First-principles data

| formula | space group | case | theory | remark | ²⁹Si a_iso [MHz] | axial spin-dipolar term b of the ²⁹Si A-tensor (A∥ = a_iso + 2b) [MHz] |
|---|---|---|---|---|---|---|
| 3C-SiC | F-43m, cubic | Cr replacing Si (Cr_Si), 3C polytype, charge 0, spin 1, about Td symmetry, nucleus: Si with 4 C at 1.89 Å, 4.36 Å from the atom with the most spin, mean of 6 alike | HSE06 hybrid DFT | the isotropic part lacks core polarization | -0.47 | -0.21 |
| diamond cubic Si | Fd-3m, cubic | Au–Ge defect pair (Au_Si–Ge_Si), charge +1, spin 1, about Cs symmetry, nucleus: Si with 3 Si at 2.34 to 2.36 Å and 1 Au at 2.43 Å, 2.43 Å from the atom with the most spin | DD-PBE0 on HSE06 geometries | the ground state is unsure; the isotropic part lacks core polarization | -37.6 | -14.9 |